Simulation summary

[DFT-HSE06] amorphous oxide with a metal composition of In:Ga:Zn = 2:3:1, O vacancy holding one H (charge 0; as H on metal; the missing O was bonded to 2 Ga and 1 Zn; nearest metals Zn at 2.1 Å, In at 2.1 Å, In at 2.5 Å, Ga at 3.2 Å and Ga at 3.6 Å) (remark: not checked against measurements; a learned potential made the glass): energy measured from the midpoint of the two neighbouring charge states' energies (never thermodynamically stable if positive) = 0.81 eV
[DFT-HSE06] coherent epitaxial film of Al0.25Ga0.75N on the (0001) surface of GaN, Ga atom (bonded to 4 N at 1.95 to 1.96 Å; 3.4 Å from the defect's centre; 4.2 Å into the Al0.25Ga0.75N from the interface at the Ga face (0001) of GaN) at interstitial H (charge +1; 5.4 Å into the Al0.25Ga0.75N from the interface at the Ga face (0001) of GaN) in a stack (remark: one small model of the interface; the alloy is an ordered stand-in): ground-state Ga partial charge from intrinsic atomic orbitals = 0.86 e
[RPBE//rev-vdW-DF2] the reaction CH3NHC* → CH3NC* + H* on Co(0001): transition-state energy relative to the adsorbed reactant = 1.34 eV
[DFT-r2SCAN] t-phase HfO2 (space group P42/nmc), clamped to the polar phase's (011) plane at +2% biaxial strain, in its own lowest orientation (remark: not checked against measurements; the tetragonal cell is distorted, and is tetragonal only on average): ε∞ (mean) = 4.66
[r2SCAN+rVV10] bare Ru(0001), reaction HfCl4 → HfCl3* + Cl* at a full inhibitor layer of hexafluoroacetylacetone (enol) (bound by Hhfac → C5HO2F6* + ½ H2; 2.5 per nm²), 1.57 nm² cell (remark: the inhibitors move aside, over an unknown barrier): r‡(Hf–Cl) for the reacting atoms = 3.12 Å, r‡(Hf–Ru) for the reacting atoms = 3.98 Å, r‡(Cl–Ru) for the reacting atoms = 2.62 Å
[harmonic transition-state theory on rev-vdW-DF2] reaction C2H5(a) → CH3CH(a) + H(a) on RhSi(011) in the MnP structure with Si termination (axes b < a < c) (remark: this method missed its lab check on barriers): log10(k1/s⁻¹), forward step, T = 200 °C = 1.4, log10(k1/s⁻¹), forward step, T = 300 °C = 3.3, log10(k1/s⁻¹), forward step, T = 400 °C = 4.7, log10 kb (s⁻¹ per site, unit coverages) at 300 °C = 9.4
[DFT (LDA)] rutile TiO2 with 2 Y for Ti and 1 W for Ti in 8 formula units, lowest arrangement found, stress-free, space group Imm2 (remark: not checked against measurements): theoretical energy gap = 2.40 eV
[DFT-r2SCAN] Mg-substituted wurtzite ZnO (66.7% cation-site substitution), stress-free, one quasi-random Mg32Zn16O48 cell (remark: not checked against measurements): basal-plane static dielectric constant at fixed strain = 6.23, static dielectric constant along c at fixed strain = 7.40
[LAK on r2SCAN geometries] amorphous In-Ga-Zn oxide (In:Ga:Zn = 1:4:1), O atom (bonded to 3 Ga; 3.16 Å from the defect) at an O vacancy holding two H (charge 0; as two H on metals; the missing O was bonded to 1 In and 2 Ga; nearest metals Ga at 2.1 Å, Ga at 2.4 Å, In at 2.5 Å, Ga at 2.9 Å and Ga at 3.3 Å) (remark: such values missed their lab check; a learned potential made the glass): electric quadrupole coupling constant C_Q of the O-17 nucleus = 4.52 MHz
[DFT-r2SCAN] Si2CN4 in Aea2, Gd on Si's site (remark: this charge state isn't settled): Bader charge of the Gd atom in charge state +3 = 2.13 e, Bader charge of the Gd atom in charge state -1 = 2.10 e
[HSE06-D3(BJ)//r2SCAN+rVV10] amorphous Si3N4 film surface with NH2 and NH site densities of 4.3 and 4.3 nm⁻², respectively, reaction [C2H2N3]* + Hf(NMe2)4 → NMe2* + [C2H2N3]Hf(NMe2)3 (Hf(NMe2)4 = tetrakis(dimethylamido)hafnium) at a full inhibitor layer of 1,2,4-triazole (bound by triazole + NH2* → C2H2N3* + NH3; 3.4 per nm²), 1.16 nm² cell (remark: not checked against measurements; its edge-sharing tetrahedra may be unusually reactive; one patch of a glass that a learned potential made; the slab has a lower form): apparent activation energy relative to the separated reactants = 0.72 eV, Ea from the adsorbed state = 1.84 eV, adsorbed-product state energy with respect to the isolated reactants = -1.85 eV, energy of the separated products relative to the separated reactants = -0.87 eV
[B2GP-PLYP-D3(BJ)//ωB97X-D3(BJ)] gaseous RhMeF⁻, triplet, anion of: fluoro(methyl)rhodium (remark: the singlet is spin-contaminated, so the true gap is probably about twice this): singlet–triplet splitting ΔEST (singlet minus triplet, no ZPE) = 0.46 eV